DFT results

pristine NiAl (110) facet, C atom (bonded to 3 H and N) of intact adsorbed MeNH2, adsorbed at a surface density of 1.08 × 10¹⁴ per cm²; PBEsol ΔSCF on r²SCAN+rVV10 geometries (remark: not checked against measurements); core-level C 1s binding-energy shift (relative to C bonded to 3 H and N in gaseous MeNH2, after adding the adsorbate-free surface's work function): -0.62 eV
bare TiN(100), reaction Ru(tmm)(CO)3 → Ru(tmm)(CO)2* + CO* (Ru(tmm)(CO)3 = tricarbonyl(trimethylenemethane)ruthenium) at a full inhibitor layer of butanethiol (bound by BuSH → C4H9S* + ½ H2; 5.6 per nm²), 1.78 nm² cell; r²SCAN+rVV10 (remark: not checked against measurements; from a constrained structure, not a true saddle; its electronic state is in doubt; the inhibitors move aside, over an unknown barrier; the reference layer relaxed to a lower form); activation barrier (from the adsorbed state): 5.83 eV
O vacancy in amorphous In–Ga–Zn–O with a cation ratio In:Ga:Zn of 3:2:1, realization no. 7 of the 174-atom cell; HSE06 + transition-state theory with r²SCAN prefactors (remark: a learned potential made the glass; not checked against measurements); activation energy of the defect's diffusivity (charge +2, 100 to 400 °C): 1.08 eV; log10 of the diffusivity's Arrhenius prefactor in cm²/s (charge +2, 100 to 400 °C): -1.9
alpha-quartz germania, Ti-on-Ge substitution (TiGe), Δμ$_{i}$ = 0 for all elements, relative to the elemental phases; hybrid DFT (HSE06) (remark: not converged with the cell's size; a hybrid suits this metal reservoir poorly; not checked against measurements); formation energy with Fermi level in mid gap: -4.20 eV; most stable charge with Fermi level in mid gap: 0.00 e; formation energy with Fermi level at valence band top (charge 0): -4.20 eV
indium gallium zinc oxide (R3m), Ge-on-Zn substitution (GeZn), modeled as ordered, q = +2 defects at 1E20/cm³, no phonon scattering by electrons or holes; r²SCAN + T-matrix and Boltzmann transport (remark: this method missed its lab check on dopants that give free carriers; the defect's scattering is probably a little low; the real, disordered material conducts heat much less well); mean phonon-defect scattering rate (0.5 THz): 0.029 ns⁻¹; mean phonon-defect scattering rate (1 THz): 0.53 ns⁻¹; mean phonon-defect scattering rate (1.5 THz): 3.7 ns⁻¹; mean phonon-defect scattering rate (2 THz): 28 ns⁻¹; mean phonon-defect scattering rate (3 THz): 42 ns⁻¹; mean phonon-defect scattering rate (4 THz): 61 ns⁻¹
Sn_4 cluster on low-cristobalite SiO$_{2}$(101) with 4.9 single silanol groups per square nanometre, non-reacted adsorption configuration; DFT-PBEsol (remark: the same calculation in r2SCAN+rVV10 missed its lab check); energy of the heaped or upright form less the flat-lying form: -0.08 eV
cleavage of the WF$_{4}$(NH$_{2}$)–F bond in gas-phase WF$_{5}$(NH$_{2}$); r²SCAN-D4//ωB97X-D3(BJ) (remark: not checked against measurements); bond dissociation energy at 0 K: 4.74 eV
H$_{2}$* dissociation to 2 H* on PF$_{3}$/Rh(111) at a coverage of 3.0 PF$_{3}$/nm², 1.01 nm² of surface per periodic cell; harmonic transition-state theory on rev-vdW-DF2 (remark: this method missed its lab check on clean surfaces' barriers); log10 of the backward rate constant in s⁻¹ (300 °C, per site at unit coverages): 9.1; log10 of the reaction probability per collision from the gas (300 °C, if the layer doesn't block it): 0.0
near-interfacial V_O in an amorphous HfO$_{2}$/InGaZnO$_{4}$ bilayer, both layers amorphous, 2.6 Å into the amorphous InGaZnO4 from interface 2, total charge 0, reaction: the O vacancy + H2 → 2 H on its cations; HSE06 + transition-state theory with a kT/h prefactor (remark: one path at one site in one model; not checked against measurements); log10 of the zero-point-corrected forward rate per second (at 125 °C): 7.1; log10 of the zero-point-corrected forward rate per second (at 400 °C): 9.7; log10 of the zero-point-corrected reverse rate per second (at 125 °C): -0.9; log10 of the zero-point-corrected reverse rate per second (at 400 °C): 5.0
tetragonal rutile tin dioxide, Si interstitial (Si$_{i}$), at the chemical-potential limit giving the lowest formation energy, Δμ(Si) = -3.45 eV (elemental reference); r²SCAN with HSE06 band edges (remark: a lower state may be missing; an unsure finite-size correction; not checked against measurements); formation energy with Fermi level at valence band top (charge +4): -6.28 eV; formation energy with Fermi level at valence band top (charge +3): -3.65 eV; formation energy with Fermi level in mid gap: -0.58 eV
gas-phase dissociative electron attachment e⁻ + Nb(NtBu)H2 → Nb(NtBu)H + H⁻; ωB97M-V//ωB97X-D3(BJ) (remark: not checked against measurements); thermochemical threshold energy at 0 K: 2.25 eV
LiNbO3 (R3c), LiNbO3-type structure, in tension along [10-11], other stresses relaxed; DFT-PBEsol; true tensile stress (at 1% tensile strain): 1.68 GPa; true tensile stress (at 2.5% tensile strain): 4.06 GPa; true tensile stress (at 5% tensile strain): 7.45 GPa; true tensile stress (at 7.5% tensile strain): 9.69 GPa; true tensile stress (at 8.8% tensile strain): 9.87 GPa
CF$_{3}$C(O)$_{2}$CHC(O)O* fragmentation step giving CF$_{3}$C(O)O* + CHC(O)O* on an Cu(111) slab; harmonic transition-state theory on RPBE//rev-vdW-DF2; log10 of the forward rate constant in s⁻¹ (200 °C): 9.1; log10 of the forward rate constant in s⁻¹ (300 °C): 10.0; log10 of the forward rate constant in s⁻¹ (400 °C): 10.6; log10 of the backward rate constant in s⁻¹ (300 °C, per site at unit coverages): -1.4
SiN(C(CH$_{3}$)(NCH(CH$_{3}$)$_{2}$))(CH(CH$_{3}$)$_{2}$) adsorbed on the (110) surface of CoSi$_{2}$ terminated by both Co and Si; r²SCAN+rVV10//rev-vdW-DF2 (remark: the same calculation in rev-vdW-DF2 missed its lab check); formation energy (against CH4(g), NH3(g), SiH4(g) and H2(g)): 5.19 eV
bare monoclinic ZrO2(-111), surface O atom (bonded to 2 Zr, and to Si of the adsorbate; 0.2 Å above the adsorbate-free surface's top heavy atom) beside reacted Si2Cl6 (split into Cl4Si2 (on O and Zr) and 2 × Cl (on Zr)), coverage 0.75 per nm²; r²SCAN on r²SCAN+rVV10 geometries (remark: other products may be lower); Bader charge of O (ground state): -1.52 e; Bader charge of O (with the core hole, counting its charge): -0.90 e
B3-type GaN:Zr with cation-site occupancies of 18.8% Zr and 6.25% compensating vacancies, 0 GPa, Ga$_{36}$Zr$_{9}$N$_{48}$ quasirandom supercell, single configuration; DFT-PBEsol (remark: not checked against measurements); lattice constant a: 4.563 Å
Pd$_{2}$MgCa$_{2}$ (Immm), r²SCAN geometry, a < b < c setting; DFT-PBEsol; ballistic conductance per area (across the (111) plane): 0.545 ×10¹⁵ S/m²
clean W(110), reaction Mo(C6H6)2 → C12H11Mo* + H* (by C-H scission) at a full inhibitor layer of butanethiol (bound by BuSH → C4H9* + S* + ½ H2; 2.7 per nm²), less one molecule per cell,, cell footprint 1.48 nm²; optB88-vdW//r²SCAN+rVV10 (remark: not checked against measurements; a higher saddle may lie on the way; a spectator ligand has slipped on or left its metal; an unconfirmed saddle; the inhibitors move aside, over an unknown barrier); activation barrier (from the adsorbed state): 0.70 eV
a-InGaZnO (In:Ga:Zn = 2:1:1), O atom (bonded to 2 In and 1 Ga at 1.87 to 2.17 Å) (the lower in coupling of 2 such), pristine structure from quench run 7; LAK on r²SCAN geometries (remark: such values missed their lab check; a learned potential made the glass); quadrupole coupling C_Q of ¹⁷O: 3.77 MHz
niobium trialuminide (I4/mmm), vacant Al site (VAl), Al on 4d in the ideal crystal, tetragonal D0_22 polymorph; PBEsol + dilute-defect thermodynamics (remark: not checked against measurements); effective formation energy at low temperature (stoichiometric crystal): 2.27 eV
gaseous Ni(dmamp)2, dmamp: 1-dimethylamino-2-methyl-2-propoxo; PBE0-D3(BJ) (remark: a ground state's spin is unsure); Ni-O distance (centre to ligand): 1.832 Å; Ni-N distance (centre to ligand): 1.949 Å; intrinsic atomic orbital charge on the central Ni: 0.95 e; Bader charge on the central Ni: 1.00 e
β-gallium(III) oxide (C2/m), Ag-on-Ga substitution (AgGa), gallium site having 6 oxygen neighbours, mean distance 2.00 Å, excess of spin-up over spin-down worth 2 μB at charge 0 and 1 μB at charge -1; HISS (remark: the host also self-traps holes; such barriers missed their lab check, and real ones can be far lower); classical capture barrier from the configuration-coordinate curves (hole capture at charge -1): 0.79 eV; Marcus capture barrier (hole capture at charge -1): 0.54 eV
the gas-phase dissociative electron attachment e⁻ + GeMe2(tBu) → GeMe(tBu)⁻ + CH3; PBE0-D3(BJ)//ωB97X-D3(BJ) (remark: not checked against measurements); thermochemical threshold energy at 0 K: 1.42 eV
an isolated pair of neutral Na and Ti atoms, lowest electronic state found, spin-unrestricted; scalar-relativistic LDA (remark: unlike r2SCAN's); net number of unpaired spins (0.15 Å apart): 1